Simulation summary

crystal & theory & remark & thermodynamic threshold (T = 0 K) [eV] \\
\hline
the gas-phase dissociative electron attachment e⁻ + SiF3(OSiMe3) → SiF3⁻ + OSiMe3 & CCSD(T)//ωB97X-D3(BJ) & not checked against measurements & 4.01 \\